Calculated properties

Crystal; Space group; System; Method; Result
La6RhSn2; P-62m, hexagonal; (10-10) surface, 22.0 Å thin film; r2SCAN+D3(BJ)-ATM+SOC; theoretical band gap E_g 0.0 eV
MoRu2Si; P4/mmm, tetragonal; (110) surface, 8.1 Å thin film; PBEsol; specific surface energy 2.7 J m-2